Task: estimate the harmonic transition-state theory on optB88-vdW//rev-vdW-DF2 result for the elementary step SiH3Cl* → SiH2Cl* + H* on NbSi2(10-12) (Si termination) with N(CH3)2 pre-adsorbed at 3.9 per nm² (1.53 nm² of surface per periodic cell) (remark: the same calculation in rev-vdW-DF2 missed its lab check on clean surfaces' barriers; the layer rearranges into a higher form than its reference, and a lower one may exist; any barrier to entering the layer is left out).
Answer: log10 of the reaction probability per collision from the gas (300 °C, if the layer doesn't block it) -3.0